## ScC (scandium monocarbide) (space group Pnma, orthorhombic)
DFT (r2SCAN) results
density: 3.81 g/cm³
energy above competing phases: 8 meV/atom
cohesive energy: 6.40 eV/atom
states at Fermi level: 0.27 per eV per atom
measured: ScC (Fm-3m): density 3.59 g/cm³

## Mn3Ga2O8 (space group C2/m, monoclinic)
r2SCAN+U results
bulk modulus: 174 GPa

## Ta6Ga5 (space group P6_3/mmc, hexagonal), (10-12) slab
DFT (r2SCAN) results
surface energy: 2.28 J/m²

## CdI2-type silicon disulfide
full matrix elements in PBEsol, on HSE06's bands results
hole mobility from full matrix elements: 33 cm²/(V s)

## filled beta-manganese Mo3Co2N
DFT (r2SCAN) results
mean ε2 of the transitions between bands from 800 to 2500 nm: 62.8
mean absorption of a small sphere in water from 700 to 1350 nm: 3.03 μm² per μm³
mean absorption of a small sphere in water from 400 to 700 nm: 9.1 μm² per μm³

## SrZnCl4 (space group I4_1/a, tetragonal)
r2SCAN+rVV10 results
volume: 24.9 Å³ per atom

## Hg3GeO4 (space group P1, triclinic)
r2SCANh results
volume: 18.7 Å³ per atom

## Pd2Se3 (space group Pmmn, orthorhombic), (001) slab
DFT (r2SCAN) results
ionization potential: 4.96 eV

## Pb4Hf3TeO13 (space group R3m, rhombohedral), (11-20) slab
DFT (r2SCAN) results
surface energy: 1.18 J/m²

## TlYS2 (space group R-3m, rhombohedral)
DFT (r2SCAN) results
formation energy: -1.74 eV per atom

## LiGeSbTe3 (space group P3m1)
hybrid DFT (HSE06) results
theoretical band gap: 1.07 eV

## nine-layer rhombohedral barium ruthenate
DFT (r2SCAN) results
bulk modulus: 120 GPa

## Cd4BeTe5 (space group I-4, tetragonal)
a thermal average over PBEsol's bands (fitted to HSE06's, with spin-orbit coupling) results
holes' conductivity mass on HSE06's bands: 0.546 mₑ

## Na2CoGeO4 (space group Pmn2_1, orthorhombic)
r2SCAN+U results
remark: without scattering by spins
lattice thermal conductivity along a at 300 K by the Boltzmann equation in r2SCAN+U: 13.56 W/(m K)
lattice thermal conductivity along b at 300 K by the Boltzmann equation in r2SCAN+U: 6.08 W/(m K)
lattice thermal conductivity along c at 300 K by the Boltzmann equation in r2SCAN+U: 9.54 W/(m K)
lattice thermal conductivity in its best direction at 300 K by the Boltzmann equation in r2SCAN+U: 13.56 W/(m K)
mean lattice thermal conductivity with one isotope of each element at 300 K by the Boltzmann equation in r2SCAN+U: 9.80 W/(m K)

## Nb5W4 (space group I4/mmm, tetragonal)
DFT (r2SCAN) results
width of the hyperbolic range of photon energy: 0.00 eV
chroma C*: 2
lightness L*: 80
redness a*: 1
yellowness b*: 2
least plasma energy over polarisations: 6.09 eV

## orthorhombic silver indium sulfide, (210) slab
r2SCAN+rVV10 results
remark: perhaps lowered by a distortion
surface energy: 0.58 J/m²